Computed values

| formula | space group | method | remark | formation energy per atom [eV per atom] |
|---|---|---|---|---|
| BaCu4As2 | R-3m | HSE06 | - | -0.47 |
| W2Pt | I4/mcm | r²SCAN | - | 0.14 |
| CaCu4Sn | F-43m | rSCAN | doubtful: it includes the strain energy of another functional's geometry | -0.20 |
| MgAg6Al | P-6m2 | MS0 | doubtful: it includes the strain energy of another functional's geometry | -0.18 |
| NaKS | P4/nmm | PBEsol | - | -0.88 |
| Y5SbP4 | Immm | OFR2 | doubtful: it includes the strain energy of another functional's geometry | -1.64 |
| MgLi2SiTe4 | I-42m | PBEsol | - | -0.58 |
| HfLi3CuZn | R3m | RPA@r2SCAN | - | 0.10 |
| InBiTe2 | R3m | PBEsol | - | -0.19 |
| KIBr2 | R-3m | SCAN | - | -1.18 |
| Cu2HgSnS2Te2 | Fmm2 | PET-MAD-S 1.6 (machine-learned potential) | - | -0.26 |
| CaLaSbTe | R3m | LAK | doubtful: it includes the strain energy of another functional's geometry | -1.51 |
| Hf2TiRu3Fe3Ge3 | Imm2 | optB86b-vdW | doubtful: it includes the strain energy of another functional's geometry | -0.52 |
| Sn2GeSSe5 | P3m1 | HSE06+D3(BJ) | - | -0.35 |
| IrSiSe | P2_1/c | r2SCAN+rVV10 | - | -0.64 |
| In4AlGaP2Sb4 | P1 | r²SCAN | - | -0.29 |